* the reaction Mo(CO)2* → Mo(CO)* + CO* on Mo(111): rev-vdW-DF2 (remark: this method puts whole depositions too far uphill) ΔE<sub>r</sub> (each adsorbed species calculated separately) 0.11 eV
* aqueous conversion of [Cu(C3H6NO3)(H2O)4]⁺ (octahedral, doublet, ligand bound by 1 amine N and 1 carboxyl O, protonated at alcohol O) to [Cu(C3H6NO3)(H2O)2]⁺ (square pyramidal, doublet, ligand bound by 1 alcohol OH, 1 amine N and 1 carboxyl O, protonated at coordinated alcohol O), balanced by liquid water; ligand, in any protonation state: L-serinate: r²SCAN-D4/SMD//B3LYP-D4 with no outer waters (remark: not checked against measurements) ΔG°(25 °C) 5.7 kJ mol⁻¹
* monoclinic ZrO<sub>2</sub>(001) ALD starting surface with 7.5 bridging hydroxyls (OH) per nm², reaction O-H* + Hf(NMe2)4 → O-Hf(NMe2)3* + HNMe2 (first ligand exchange), lateral cell area of 1.07 nm²: r²SCAN+rVV10 (remark: crowded by its periodic images) zero-point vibrational contribution to ΔE<sub>ads</sub> in the pre-reaction state 0.04 eV
* a-Ga-Zn-O (cation ratio Ga:Zn = 5:1), O atom (bonded to 2 Ga and 1 Zn at 1.80 to 2.11 Å), quenched sample no. 2, free of defects: HSE06 on r²SCAN geometries (remark: such values missed their lab check; a learned potential made the glass) ¹⁷O quadrupole coupling C_Q (eQV_zz/h) -4.42 MHz
* splitting of Mo(PF<sub>3</sub>)<sub>3</sub>* into Mo(PF<sub>3</sub>)<sub>2</sub>* and PF<sub>3</sub>* on the tetragonal MoSi<sub>2</sub>(112) surface with silicon as the outermost layer: RPBE//rev-vdW-DF2 (remark: this method puts whole depositions too far uphill) ΔE<sub>r</sub> (each adsorbed species calculated separately) 0.09 eV
* non-crystalline SiCN hydrogenated to 39 at.% H (cell formula Si<sub>36</sub>N<sub>22</sub>C<sub>28</sub>H<sub>54</sub>), reaction Si-H + H2S → Si-SH + H2 of one molecule with one Si-H bond, at one 1.5 Å bond picked for a low product, with the attacked Si bonded to 1 H, 1 N and 2 C, and the leaving H to 1 Si: r²SCAN+rVV10 (remark: the glass is a bond-switching model) ΔE<sub>ZPE</sub> (free gas + empty glass → pre-reactive complex) 0.03 eV, ΔZPE‡ relative to the separated gas molecule and glass host -0.03 eV, ZPVE correction to the reaction energy (free molecule and guest-free glass as reactants, by-product released to the gas phase) -0.10 eV
* yttrium- and gallium-doped Pca2_1 Hf<sub>0.5</sub>Zr<sub>0.5</sub>O<sub>2</sub> with the two dopants on 3.12% and 3.12% of the cation sites respectively and 1.56% of the O sites vacant for charge compensation, mechanically free, single SQS configuration Hf<sub>15</sub>Zr<sub>15</sub>YGaO<sub>63</sub>, uniform polarization flip, spacer layers turn polar and polar layers turn into spacers: DFT-LDA (remark: not checked against measurements) energy of the switched state referenced to the as-built state, dopants staying on the same sites 15.4 meV per formula unit, half of the polarisation reversal 2P_s along the c-axis 50.8 μC/cm2
* non-crystalline In–Ga–Zn oxide with [In]:[Ga]:[Zn] = 2:2:1, O atom (bonded to 3 In and 1 Zn; 3.46 Å from the defect) at interstitial H (charge -1; as a hydroxyl; nearest metals Zn at 2.6 Å, In at 2.7 Å, In at 2.8 Å, In at 3.0 Å and Ga at 3.2 Å): LAK on r²SCAN geometries (remark: such values missed their lab check; a learned potential made the glass; metals trap two of the electrons, and in HSE06 such forms are almost never as stable as charge +1; includes a lasting rearrangement of the glass) ¹⁷O quadrupole coupling C_Q (eQV_zz/h) -3.38 MHz